{"formula": "single W adatom on Cu(111) with 0.25 ML Sn substituted into the top layer", "xc": "transition-state theory on r²SCAN+rVV10", "remark": "not checked against measurements; the adatom is metastable, as it's lower once it enters or rearranges the surface; functionals disagree on its spin; the added element's arrangement is assumed", "adatom hop rate per path along the easy diffusion direction at 25 °C [s⁻¹]": 11000, "adatom hop rate per path along the easy diffusion direction at 100 °C [s⁻¹]": 510000, "adatom hop rate per path along the easy diffusion direction at 250 °C [s⁻¹]": 4.1e+07, "adatom hop rate per path along the easy diffusion direction at 400 °C [s⁻¹]": 4.7e+08}
{"formula": "W(110) at a terrace loading of 3.5 Br/nm²", "case": "etch step *WBr4 + *Br → WBr5(g) (the W is an adatom, and takes Br from the terrace), 1.13 nm² supercell", "xc": "rev-vdW-DF2//r²SCAN+rVV10", "remark": "not checked against measurements; a structure isn't fully relaxed", "reaction energy to the most stable adsorbed product state found [eV]": 0.73}
{"formula": "h-BN", "sg": "P63/mmc, no. 194", "case": "V_{B}, at the measured lattice, charge 0, spin 1/2, about C2v symmetry, nucleus: N with 3 B at 1.44 to 1.45 Å, 2.38 Å from the atom with the most spin, mean of 4 alike", "xc": "PBEsol on HSE06 geometries", "remark": "may be spin-contaminated; the sign means little, as η is near 1", "¹⁴N quadrupole coupling constant e²qQ/h [MHz]": -0.20}
{"formula": "4H-SiC(0001) with a full H monolayer on the surface Si atoms, after 6.1 nm⁻² of the H have been replaced by Cl", "case": "removal of one surface atom as CCl4(g), 0.98 nm² supercell", "xc": "HSE06//r²SCAN+rVV10", "remark": "not checked against measurements; an upper bound; on the hexagonally stacked one of this polytype's two terraces", "E_removal (easiest site found, any ligands from the surface) [eV]": 14.51}
{"formula": "monoclinic O2Zr", "sg": "P21/c, no. 14", "case": "V_{O}–Ca_{Zr} complex, charge -1, spin 1/2, on the O site with 3 Zr at a mean 2.09 Å, about C1 symmetry, nucleus: O with 3 Zr at 2.09 to 2.26 Å and 1 Ca at 2.34 Å, 4.54 Å from the atom with the most spin", "xc": "HSE06", "l = 1 component of the spin population in the atom's PAW sphere [electrons]": 0.010}
{"formula": "ferroelectric orthorhombic HfO2", "case": "C_{O}, O site with Hf coordination number 4 and average bond distance 2.18 Å, supercell moment 0 μB for charge +4, 1 μB for charge +3, metastable atomic arrangement for charge +4", "xc": "r²SCAN", "remark": "it has rearranged away from the named sites; from an extrapolated curve; such barriers missed their lab check, and real ones can be far lower", "classical electron capture barrier at charge +4 from the configuration coordinate diagram [eV]": 1.00}
{"formula": "amorphous In-Zn-O with In:Zn = 1:3", "case": "O atom (bonded to 2 In and 2 Zn; 3.45 Å from the defect) at interstitial H (charge -1; as a hydroxyl; nearest metals Zn at 2.4 Å, Zn at 2.9 Å, In at 2.9 Å, Zn at 2.9 Å and In at 3.0 Å)", "xc": "r²SCAN", "remark": "such values missed their lab check; a learned potential made the glass; it may ionize in a larger cell; metals trap two of the electrons, and in HSE06 such forms are almost never as stable as charge +1; includes a lasting rearrangement of the glass", "C_Q (e²qQ/h) of ¹⁷O [MHz]": -2.63, "quadrupolar asymmetry parameter η_Q": 0.47}
{"formula": "amorphous indium gallium zinc oxide (In:Ga:Zn = 1:1:4 in atomic ratio) with interstitial oxygen", "case": "site whose q = 0 optimized structure is a peroxide, cation distances 2.00 Å (Zn) and 2.20 Å (In) for one O, 1.97 and 1.99 Å (both Zn) for the other", "xc": "HSE06 (relaxed in HSE06)", "remark": "a learned potential made the glass; not checked against measurements, and a related check on crystals missed; one site in one model; includes a lasting rearrangement of the glass; a lower form of another sort isn't counted", "effective U of the defect [eV]": -0.67}
{"formula": "AsO2(C2O4)³⁻ (aq)", "case": "trigonal pyramidal, singlet, ligand bound by 1 carboxyl O; ligand, in any protonation state: oxalate", "xc": "ωB97M-V/SMD//B3LYP-D4 with no outer waters", "As charge in Knizia's intrinsic atomic orbital scheme [e]": 1.16, "q_IAO(oxalate) [e]": -1.80, "average IAO charge per oxo ligand [e]": -1.18}
{"formula": "N2H4* → NH2NH* + H* step on ruthenium(10-15) carrying 2.4 preadsorbed N,N'-dimethylacetamidinate (Me-amd) ligands per nm²", "case": "1.69 nm² cell, Me-amd: N,N'-dimethylacetamidinate", "xc": "optB88-vdW//rev-vdW-DF2", "remark": "the same calculation in rev-vdW-DF2 missed its lab check on clean surfaces' barriers; the barrier may be too high, as the path starts above the reactants' lowest state", "activation barrier relative to the adsorbed reactant [eV]": 0.89, "reverse activation barrier from the separately adsorbed products [eV]": 1.00}
{"formula": "NTa", "sg": "P-6m2, no. 187", "case": "iridium diffusion via vacancies, occupying the N lattice site, associated with a missing N atom", "xc": "RPBE on r²SCAN geometries", "remark": "not checked against measurements; activation energies built on it missed their lab check", "in-plane migration barrier, (001) plane [eV]": 3.62, "upper bound on the 3D migration barrier [eV]": 3.97, "highest saddle-point energy for solute jumps, relative to the most stable solute–vacancy pair [eV]": 3.62}
{"formula": "PdSi", "sg": "Pnma, no. 62", "case": "unsupported nanowire of diameter 0.45 nm with its axis along [100], made, 6-atom Pd3Si3 repeat unit", "xc": "r²SCAN", "remark": "not checked against measurements; partly reconstructed from the ideal cut", "excess energy with respect to bulk at 0 K [eV atom⁻¹]": 1.327, "excess energy per unit nominal surface area at 0 K [J m-2]": 1.62}